## reactant-side complex in the gas-phase protolytic ligand exchange RuCl4 + HN(CH3)2 → Ru(N(CH3)2)Cl3 + HCl, 2S+1 = 1
ωB97X-D3(BJ) results
remark: spin-contaminated
Ru-Cl internuclear distance for the bond broken in going from reactants to products: 2.19 Å
Ru–Cl Mayer BO (bond cleaved in the reaction): 1.05
H-N internuclear distance for the bond broken in going from reactants to products: 1.02 Å
H–N Mayer BO (bond cleaved in the reaction): 0.94
Ru–N distance (bond formed in the reaction): 2.19 Å
MBO of the Ru–N bond that forms in the reaction: 0.45

## a C dangling bond (backed by three Si, a C adatom over a second-layer C) near the interface of nitrided SiO2 on the polar faces of 4H-SiC, 0.5 Å into the amorphous SiO2 from interface 1, the Si face, (0001), of 4H-SiC against nitrided SiO2, total charge +1, reaction: C-H → bare C + H in a nearby bond
HSE06 results
remark: one path at one site in one model; the bonds that change differ from those named; an end point may not be fully relaxed; this method missed its lab check
energy of the initial state relative to the neutral passivated site alone and a hole at the valence edge of 4H-SiC: 0.21 eV